Simulation summary

RuAgZn2 (P4/mmm), on the lattice of RuCuZn2; DFT-PBEsol; c-axis resistivity scaling figure of merit (ρ_0λ): 16.91 10⁻¹⁶ Ω m²
MoNi₄ intermetallic (I4/m, No. 87); DFT-r2SCAN; c-axis resistivity scaling figure of merit (ρ_0λ): 8.826 10⁻¹⁶ Ω m²
La₂Al₃Ge (lanthanum aluminum germanide) (P-6m2, No. 187); DFT-PBEsol; c-axis resistivity scaling figure of merit (ρ_0λ): 26.20 10⁻¹⁶ Ω m²
CuAu₂Zn intermetallic (P4/mmm, No. 123); DFT-r2SCAN; c-axis resistivity scaling figure of merit (ρ_0λ): 9.568 10⁻¹⁶ Ω m²
ZrTi intermetallic (P-6m2, No. 187), m/n superlattice, m = 3, n = 3; DFT-PBEsol; c-axis resistivity scaling figure of merit (ρ_0λ): 25.96 10⁻¹⁶ Ω m²
ZrTiB₄ (zirconium titanium boride) (P6/mmm, No. 191), m/n superlattice, m = 1, n = 1; DFT-r2SCAN; c-axis resistivity scaling figure of merit (ρ_0λ): 29.65 10⁻¹⁶ Ω m²
In₃P₂As (P-3m1, No. 164), uniaxially strained by +1% along [0001]; DFT-r2SCAN; c-axis resistivity scaling figure of merit (ρ_0λ): 12.89 10⁻¹⁶ Ω m²; energy relative to the unstrained structure: 0.676 meV/atom; tension-positive uniaxial stress: 0.891 GPa
AlGa₂P₂As (P-3m1, No. 164), with the lattice vectors of In₂AlP₂As; DFT-r2SCAN; c-axis resistivity scaling figure of merit (ρ_0λ): 12.37 10⁻¹⁶ Ω m²